DFT results

Rh<sub>3</sub>Sn (Pm-3m) by DFT (r2SCAN) => average DOS within approximately ±0.2 eV of the Fermi level 0.926 states/eV per atom, average v<sub>F</sub> 3.530 10⁵ m/s
SrPtZn (P-6m2) by DFT (PBEsol) => V/N 23 Å3/atom
Rh2Pt3 (I4/mmm) by BEEF-vdW (remark: doubtful: it includes the strain energy of another functional's geometry) => ΔH<sub>f</sub> 0.0 eV/atom
BaMgAg, (001) slab, about 9 Å thick (on the ordered crystal's own axes), with Eu for the outermost Ba by DFT (PBEsol) (remark: doubtful) => average DOS within approximately ±0.2 eV of the Fermi level 0.724 states/eV per atom
NiCu<sub>2</sub>Al<sub>2</sub> (R3m), point defect Sn<sub>Al</sub> (next to 6 Al and 6 Cu), 1 in 14 by PET-MAD-S 1.6 (machine-learned potential) => substitution energy 1.4 eV
RuO2 (C2/m) by PBEsol+DMFT => largest local d moment surviving at long times in the paramagnet 0.681 μ_B, largest unscreened (instantaneous) d-shell local moment 1.739 μ_B, quasiparticle mass renormalization 1.626
Sc<sub>4</sub>Zr (I4/m) by DFT (r2SCAN) => unit cell dimension a 7.296 Å, c lattice constant 4.584 Å, crystallographic density D<sub>x</sub> 3.689 g/cm3, ⟨d<sub>NN</sub>⟩ 3.207 Å, minimum nearest-neighbour distance 3.204 Å
Ti<sub>8</sub>In<sub>2</sub>C<sub>3</sub>N<sub>3</sub> (P-3m1) by hybrid DFT (HSE06) => average DOS within approximately ±0.4 eV of the Fermi level 0.258 states/eV per atom, shear modulus (VRH average) 145.4 GPa, polycrystalline Young's modulus (Hill) 350.0 GPa, elastic constant C<sub>11</sub> 419.8 GPa, elastic constant C<sub>12</sub> 102.0 GPa, elastic constant C<sub>13</sub> 94.91 GPa
α-Na<sub>2</sub>UO<sub>4</sub>, point defect Ca<sub>Na</sub>, 1 in 8 by DFT (PBEsol) => substitution energy -2.4 eV
AgAuSn (F-43m), neutral Au vacancy, 24-atom cell by r2SCAN+D3(BJ) => average DOS within approximately ±0.4 eV of the Fermi level 0.376 states/eV per atom
CuAg2O (C2/m) by MACE-MPA-0 (machine-learned potential) => transverse wave speed c<sub>T</sub> in a polycrystalline solid 1.763 km/s, Debye temperature from elastic wave velocities 244.7 K
Sc<sub>4</sub>As<sub>3</sub>S (Cmmm), point defect Lu<sub>Sc</sub> (next to 4 As and 2 S), 1 in 16 by SevenNet-0 (machine-learned potential) => substitution energy -0.1 eV
SrTiNiAs<sub>2</sub>(100) surface (I-4m2), 3.9 Å film by DFT (r2SCAN) => ionization energy 3.9 eV
Ta2SbO7F (Cmmm) by SCAN+rVV10 => ΔH<sub>f</sub> -2.7 eV/atom
ordered Ga<sub>0.4</sub>Al<sub>0.6</sub>N (I-4m2), point defect V<sub>Ga</sub><sup>0</sup>, 50-atom cell by hybrid DFT (HSE06) => average nearest-neighbor outward relaxation at the defect site 0.173 Å, maximum atomic displacement in the host lattice 0.200 Å
CsNa<sub>2</sub>H<sub>3</sub> (Immm), point defect Li<sub>Na</sub>, 1 in 18 by DFT (r2SCAN) => unit cell dimension a 4.222 Å, b lattice parameter 4.684 Å, c lattice constant 11.69 Å, average distance from the dopant site to its 5 nearest neighbors 2.171 Å, relative change in mean atomic volume -1.567 %